DFT results

O vacancy with added NH near the interface of SiO2 on Si(001) (model 2), at a depth of 0.2 Å in amorphous SiO2 from interface 1 by HSE (remark: one site in one model; shallow levels aren't counted) => stable charge state throughout the Si band gap 0.00 e